HSE06 on r2SCAN+rVV10 geometries predicts that vacancy-compensated Zr-doped AlN in the layered hexagonal phase, kept flat, with 6.25% Zr and 2.08% vacancies per cation site (on a wurtzite-phase (0001) template at -3% epitaxial strain, single quasirandom Al₄₄Zr₃N₄₈ supercell) (remark: this method missed its lab check) has a calculated E_gap (counting any defect levels) of 3.66 eV.
PBEsol gives zb-ZnO:Co with Co on 8.33% of cation sites (zero stress, one Zn₄₄Co₄O₄₈ special quasirandom structure (SQS)) (remark: the same calculation in HSE06 missed its lab check; an electronic state is unsure; a structure has almost no gap, so the k-mesh may be too coarse) a calculated E_gap (counting any defect levels) of 0.00 eV.
r2SCAN+rVV10 gives indium-doped HfO₂ in the polar Pca2_1 phase, In on 6.25% of cation sites with compensating V_O on 1.56% of O sites (in-plane cell vectors of the polar phase's (001) plane scaled by +2% biaxial strain, own orientation of lowest energy, one special quasi-random Hf₃₀In₂O₆₃ cell) (remark: not checked against measurements) a calculated E_gap (counting any defect levels) of 3.94 eV.
HSE06 on r2SCAN+rVV10 geometries predicts that wurtzite-type Al₀.₇₅Sc₀.₂₅N containing Si at 6.25% of cation sites and charge-balancing cation vacancies at 2.08% of cation sites ((0001) film, 0% biaxial strain, Al₃₂Sc₁₂Si₃N₄₈ SQS cell, homogeneous polarization switching via the h-BN-like structure) has a calculated E_gap (at the transition state) of 3.05 eV.
rev-vdW-DF2 with spin-orbit coupling gives a bilayer of MoSiGeN4 (N-Ge-N-Mo-N-Si-N from the bottom) on WSi2N4 in AbBcBbA BaAcAaB stacking (anion positions in capital letters, lowest plane first, strained to remove the lattice mismatch) (remark: not checked against measurements) a calculated E_gap of 0.70 eV.
HSE06 on r2SCAN+rVV10 geometries gives polar orthorhombic (Pca21) HfO₂ with La on 6.25% of the cation sites and Ta on 6.25% of the cation sites ((001) film, equibiaxial strain +2%, one SQS realization (Hf₂₈La₂Ta₂O₆₄), lowest unconstrained path found for polarization switching in 32 f.u.) a calculated E_gap (at the transition state) of 5.43 eV.
HSE06 predicts that wurtzite BeO doped with 25% Zn on the cation sites (zero stress, one Be₃₆Zn₁₂O₄₈ special quasirandom structure (SQS)) (remark: this method missed its lab check) has a calculated E_gap (counting any defect levels) of 5.94 eV.
HSE06 on r2SCAN+rVV10 geometries gives wurtzite AlN with 8.33% Mg and 8.33% Hf on the cation sublattice ((0001) film, equibiaxial strain 0%, one SQS realization (Al₄₀Mg₄Hf₄N₄₈), lowest unconstrained path found for polarization switching in 48 f.u.) a calculated E_gap (at the transition state) of 3.90 eV.
PBEsol predicts that lanthanum-doped HfO₂ in the polar Pca2_1 phase, La on 12.5% of cation sites with compensating V_O on 3.12% of O sites (in-plane cell vectors of the polar phase's (001) plane scaled by +2% biaxial strain, own orientation of lowest energy, one special quasi-random Hf₂₈La₄O₆₂ cell) (remark: not checked against measurements) has a calculated E_gap (counting any defect levels) of 3.85 eV.
HSE06 predicts that tetragonal (P42/nmc) Hf₀.₅Zr₀.₅O₂:Al,F with Al at a cation-site fraction of 6.25% and F at an anion-site fraction of 3.12% (zero stress, one Hf₁₅Zr₁₅Al₂O₆₂F₂ special quasirandom structure (SQS)) (remark: not checked against measurements; the tetragonal cell is distorted, and is tetragonal only on average) has a calculated E_gap (counting any defect levels) of 5.89 eV.
HSE06 on r2SCAN+rVV10 geometries gives wurtzite AlN with 12.5% Be and 12.5% Ti on the cation sublattice (zero stress, one Al₃₆Be₆Ti₆N₄₈ special quasirandom structure (SQS)) (remark: this method missed its lab check) a calculated E_gap (counting any defect levels) of 2.91 eV.
HSE06 on r2SCAN+rVV10 geometries gives Pca2₁ HfO₂:N (3.12% anion-site substitution, 1.56% of O sites vacant for charge compensation) ((111) film under +2% biaxial epitaxial strain, Hf₃₂O₆₁N₂ cell) (remark: not checked against measurements) a calculated E_gap (counting any defect levels) of 4.78 eV.
PBEsol with spin-orbit coupling predicts that α-In₂Se₃-prototype monolayer GaInSeTe₂ (top to bottom Te-In-Se-Ga-Te) (reversed form, fourfold metal above, in the cell of the polar form with fourfold metal below) (remark: not checked against measurements) has a calculated E_gap of 0.56 eV.
LDA predicts that antipolar orthorhombic (Pbca) Hf0.5Zr0.5O2 with N on 3.12% of the anion sites and compensating vacancies on 1.56% of the O sites (clamped to the polar phase's (001) plane at 0% biaxial strain, in its own lowest orientation, one quasi-random Hf16Zr16O61N2 cell) (remark: not checked against measurements) has a calculated E_gap (counting any defect levels) of 3.23 eV.
HSE06 on r2SCAN+rVV10 geometries gives Pca2₁ ZrO₂:N (3.12% anion-site substitution, 1.56% of O sites vacant for charge compensation) ((111) film at -2% biaxial strain, Zr32O61N2 cell, lowest unconstrained path found for polarization reversal in 32 formula units) a calculated E_gap (at the transition state) of 4.78 eV.
DD-PBE0 on r2SCAN+rVV10 geometries predicts that CaTiO₃ perovskite, 4 Ca replaced by K and 4 Ti replaced by Nb, 8 formula units (one SQS realization, zero-stress geometry, s.g. P1) (remark: not checked against measurements) has a calculated E_gap of 3.44 eV.